First-principles data

Formula  Space group  Case  Theory  Sc vacancy migration barrier along the lowest-energy path [eV]
rock-salt ScAs  Fm-3m  ion: Sc, by: vacancy, directions: 1  r2SCAN (on a learned potential's structures, which DFT didn't relax again where its forces were small, with any size correction from that potential's own relaxations)  2.73